{"formula": "fcc Rh Σ9 (114)[11̄0] symmetrical tilt grain boundary with Cl impurity", "case": "lowest-energy site, one solute atom per 1.23 nm²", "xc": "r2SCAN", "closest Cl-Rh separation at the solute atom [Å]": 2.37, "Bader charge of solute Cl [e]": -0.41, "site volume of the Cl solute from Voronoi tessellation [Å3]": 16.1}